Computed values

## Pt2PdNiSi4 (space group Pm, #6), -1.5% equibiaxial strain in (001)
PBEsol results
electronic density of states near the Fermi level (within about 0.2 eV): 0.277 states/eV per atom
E_strain: 5.859 meV per atom
average in-plane normal stress (+ tensile, − compressive): -4.373 GPa

## V4Ag5 (space group I4/mmm, #139), in the unit cell of V4Zn5
PBEsol results
electronic density of states near the Fermi level (within about 0.2 eV): 0.725 states/eV per atom

## In2Sb2AlP5 (space group Cm, #8), in the unit cell of In2Ga2AlP5
PBEsol results
electronic density of states near the Fermi level (within about 0.2 eV): 0.116 states/eV per atom

## Nb2MoN3 (space group P-6m2), on the lattice of W2MoN3
PBE results
electronic density of states near the Fermi level (within about 0.2 eV): 0.358 states/eV per atom

## WMoN2 (space group Pmma), +2.4% biaxial strain in the (010) plane
PBE results
remark: doubtful: the k-mesh, or the interpolation on it, may be too coarse
electronic density of states near the Fermi level (within about 0.2 eV): 0.495 states/eV per atom

## Zr4Si3Ge (space group P2/m), on the lattice of Ti4Si3Ge
PBE results
electronic density of states near the Fermi level (within about 0.2 eV): 0.352 states/eV per atom

## Ta3W2C5 (space group R-3m, #166), pressurized to 6 GPa
PBEsol results
remark: doubtful
electronic density of states near the Fermi level (within about 0.2 eV): 0.319 states/eV per atom

## Co2Ni2BiAs3 (space group Pmm2), at 20 GPa
WC results
electronic density of states near the Fermi level (within about 0.2 eV): 0.565 states/eV per atom

## CuIn (space group R-3m)
PBE results
electronic density of states near the Fermi level (within about 0.2 eV): 0.374 states/eV per atom

## ZrMoSeSTe2 (space group P3m1, #156), in the unit cell of WMoSeSTe2
PBEsol+SOC results
electronic density of states near the Fermi level (within about 0.2 eV): 0.558 states/eV per atom

## HgS (space group P3121), at 2 GPa
PBEsol results
electronic density of states near the Fermi level (within about 0.2 eV): 0.390 states/eV per atom

## MgCd2SnO4 (space group P3m1)
PBE results
electronic density of states near the Fermi level (within about 0.2 eV): 0.071 states/eV per atom